DFT results

Q: What does DFT-PBEsol give for Bi at the Ti position (Bi_Ti) in Ti2HfCN2 (Immm, orthorhombic) (-0.8% biaxial strain in the (100) plane (indexed on the ordered cell), 10% Bi doping)?
A: The density of states within about 0.4 eV of the Fermi level is 0.301 states/eV per atom.

Q: What does DFT-PBE give for VNbO4 (F222)?
A: The density of states within about 0.4 eV of the Fermi level is 0.518 states/eV per atom, the spin polarisation near the Fermi level is 87.59 % and the largest spin moment on one atom is 1.357 μB.

Q: What does DFT-PBE give for neutral Mo on the W site (Mo_W) in W2Mo (P-3m1, trigonal) (27 atoms/cell)?
A: The density of states within about 0.4 eV of the Fermi level is 0.538 states/eV per atom.

Task: estimate the DFT-PBEsol result for ScZrCo4 (F-43m).
Answer: density of states within about 0.4 eV of the Fermi level 1.227 states/eV per atom

Task: estimate the optB86b-vdW result for Pb at the Sb position (Pb_Sb) (6-fold site) in CaSb2 (P21/m, monoclinic) (1 out of 16).
Answer: density of states within about 0.4 eV of the Fermi level 0.307 states/eV per atom

Task: estimate the DFT-PBE result for Zn at the In position (Zn_In) in InBSb2 (P-4m2, tetragonal) (with 25% zinc).
Answer: density of states within about 0.4 eV of the Fermi level 0.235 states/eV per atom

Q: What does DFT-PBE give for Al2Cu (P-3m1, trigonal)?
A: The density of states within about 0.4 eV of the Fermi level is 0.261 states/eV per atom.

Q: What does DFT (LDA) give for a nanosheet of ZrTaSnSe2S4?
A: The density of states within about 0.4 eV of the Fermi level is 0.278 states/eV per atom.

Q: What does DFT-r2SCAN give for a neutral Au vacancy in ScAuGe (P63mc) (36-atom cell)?
A: The density of states within about 0.4 eV of the Fermi level is 0.182 states/eV per atom.

Q: What does WC give for Cu substituting for Ru in RuNiAl2 (P4/mmm) (1 in 8)?
A: The density of states within about 0.4 eV of the Fermi level is 0.370 states/eV per atom.

Task: estimate the DFT-r2SCAN result for a neutral Nb interstitial (Nb_i) in NbSiC2 (P63mc, hexagonal) (32 atoms/cell).
Answer: density of states within about 0.4 eV of the Fermi level 0.270 states/eV per atom

Q: What does DFT-PBE give for Ir2Pt2GeSi3 (Pm, monoclinic)?
A: The density of states within about 0.4 eV of the Fermi level is 0.170 states/eV per atom.

Q: What does vdW-DF-cx give for a neutral Hf monovacancy (V_Hf) in HfNb2TiSi4 (R3m, rhombohedral) (32 atoms/cell)?
A: The density of states within about 0.4 eV of the Fermi level is 0.588 states/eV per atom.

Q: What does DFT-PBE give for Sc substituting for Ta (site 2 of 2) in TiTaNbC3 (P-3m1) (25% Sc)?
A: The density of states within about 0.4 eV of the Fermi level is 0.288 states/eV per atom.

Q: What does LAK give for a neutral Ni monovacancy (V_Ni) in CoNiSi4 (R-3m, rhombohedral) (24 atoms/cell)?
A: The density of states within about 0.4 eV of the Fermi level is 0.212 states/eV per atom.

Q: What does DFT-PBEsol give for a neutral Cr-on-Fe antisite in CrFe2Al (Fm-3m) (32-atom cell) (remark: doubtful)?
A: The density of states within about 0.4 eV of the Fermi level is 0.952 states/eV per atom.

Task: estimate the DFT-r2SCAN result for a sheet of Sn2GeTe6.
Answer: density of states within about 0.4 eV of the Fermi level 0.492 states/eV per atom

Task: estimate the DFT (LDA) result for C54 TiSi2 (Fddd, orthorhombic).
Answer: density of states within about 0.4 eV of the Fermi level 0.356 states/eV per atom

Q: What does DFT-PBEsol give for a neutral Pt monovacancy (V_Pt) in 1T-PtTe2 (27 atoms/cell)?
A: The density of states within about 0.4 eV of the Fermi level is 0.434 states/eV per atom.

Q: What does PBE+D3 give for Sn at the Ga position (Sn_Ga) in GaSb (I-4m2, tetragonal) (with 25% tin)?
A: The density of states within about 0.4 eV of the Fermi level is 0.442 states/eV per atom.

Task: estimate the TPSS result for V substituting for Hf (next to 2 C and 1 N) in Hf2Ti2CN (Pm) (12.5% V).
Answer: density of states within about 0.4 eV of the Fermi level 0.543 states/eV per atom

Task: estimate the DFT-PBE result for a nanosheet of Hf2Sn2Te3SSe4.
Answer: density of states within about 0.4 eV of the Fermi level 0.295 states/eV per atom and energy of mixing from HfSnS2Se2 and HfSnTe2Se2 as such sheets 1.601 meV/atom

Q: What does GFN1-xTB (tight binding) give for S at the Se position (S_Se) (next to 2 Mo and 1 W) in NbW2MoSe8 (Pmm2, orthorhombic) (1 out of 16)?
A: The density of states within about 0.4 eV of the Fermi level is 0.302 states/eV per atom.

Task: estimate the vdW-DF-C09 result for Sn3PbGe4Si4 (P1, triclinic).
Answer: density of states within about 0.4 eV of the Fermi level 0.152 states/eV per atom and energy of mixing from SnGeSi and PbGeSi in the Ima2 structure 10.34 meV/atom